Simulation summary

DFT (PBE) run on AuCuAl4 (Cccm) (remark: doubtful: it includes the strain energy of another functional's geometry) finished: formation energy = -0.21 eV per atom
DFT-LDA run on monoclinic Pb2Sn2S3Se (Pm) (remark: doubtful: it includes the strain energy of another functional's geometry) finished: formation energy = -0.56 eV per atom
DFT (PBE) run on Hf4Mn7Si6 (Im-3m) finished: formation energy = -0.52 eV per atom
DFT (PBE) run on Ni8Pb2Sb (P4/mmm) finished: formation energy = 0.10 eV per atom